Calculated properties

BEEF-vdW on rescaled rev-vdW-DF2 geometries predicts that subsurface interstitial F under the Al/Ru-terminated RuAl(110) surface (the most weakly bound atom of an adsorbed layer of 10.5 F atoms/nm² (8 per cell), with the others left on the surface, most stable site 2.15 to 4.3 Å deep) (remark: the same calculation in rev-vdW-DF2 missed its lab check on pure metals; metastable, as a structure with a displaced host atom lies over 1 eV lower; reference state: metastable, as a structure with a displaced host atom lies over 1 eV lower) has an energy difference ΔE with respect to F at the surface adsorption site of 3.37 eV.
r²SCAN+rVV10 on rescaled rev-vdW-DF2 geometries gives atomic fluorine incorporated interstitially just below the (110)-oriented Mo surface (the most weakly bound atom of an adsorbed layer of 10.7 F atoms/nm² (6 per cell), with the others left on the surface, most stable site 2.15 to 4.3 Å deep) (remark: the same calculation in rev-vdW-DF2 missed its lab check on pure metals) an energy difference ΔE with respect to F at the surface adsorption site of 4.95 eV.
rev-vdW-DF2 gives interstitially dissolved F in the subsurface region of CoAl(110) terminated by Al and Co (the most weakly bound atom of an adsorbed layer of 10.3 F atoms/nm² (7 per cell), with the others left on the surface, most stable site 2.15 to 4.3 Å deep) (remark: this method missed its lab check on pure metals; reference state: magnetic, but relaxed without spin; reference state: metastable, as a structure with another adatom moved lies lower) an energy difference ΔE with respect to F at the surface adsorption site of 3.88 eV.
BEEF-vdW on rescaled rev-vdW-DF2 geometries gives F_i beneath the ferromagnetic Ni(111) surface (the most weakly bound atom of an adsorbed layer of 10.5 F atoms/nm² (5 per cell), with the others left on the surface, most stable site up to 2.15 Å deep) (remark: the same calculation in rev-vdW-DF2 missed its lab check on pure metals) an energy difference ΔE with respect to F at the surface adsorption site of 2.91 eV.